bare Ru(0001), reaction HfCl4 → HfCl3* + Cl* at a full inhibitor layer of trimethylamine (bound by NMe3 → C3H8N* + ½ H2; 3.2 per nm²), less one molecule per cell,, 1.57 nm² cell; rev-vdW-DF2//r²SCAN+rVV10 (remark: not checked against measurements); transition-state energy (relative to the separated reactants) -1.56 eV; activation barrier (from the adsorbed state) 0.42 eV; shift of the transition-state energy by the inhibitor (inhibited less uninhibited surface, each at its best site) 0.77 eV; reaction energy (from the separated reactants to the adsorbed products) -1.82 eV
a-SiO2 with a surface OH coverage of 4.1 per nm², reaction O-H* + HfCpCl3 → O-HfCl3* + CpH (HfCpCl3 = trichloro(cyclopentadienyl)hafnium) at a full inhibitor layer of acetic acid (bound by AcOH + OH* → C2H3O2* + H2O; 3.4 per nm²), less one molecule per cell,, 1.45 nm² cell; rev-vdW-DF2//r²SCAN+rVV10 (remark: not checked against measurements; one patch of a glass that a learned potential made; the slab has a lower form); transition-state energy (relative to the separated reactants) 0.59 eV; activation barrier (from the adsorbed state) 1.37 eV; shift of the transition-state energy by the inhibitor (inhibited less uninhibited surface, each at its best site) 0.43 eV; reaction energy (from the separated reactants to the adsorbed products) -0.72 eV; reaction energy (from the separated reactants to the separated products) -0.54 eV
bare W(110) surface, reaction Zr(NMe2)4 → C8H23N4Zr* + H* (by C-H scission; Zr(NMe2)4 = tetrakis(dimethylamido)zirconium) at a full inhibitor layer of acetylacetone (enol) (bound by Hacac → C5H7O2* + ½ H2; 2.7 per nm²), 1.48 nm² cell; optB88-vdW//r²SCAN+rVV10 (remark: not checked against measurements; an unconfirmed saddle); transition-state energy (relative to the separated reactants) 1.06 eV; activation barrier (from the adsorbed state) 2.01 eV; shift of the transition-state energy by the inhibitor (inhibited less uninhibited surface, each at its best site) 4.15 eV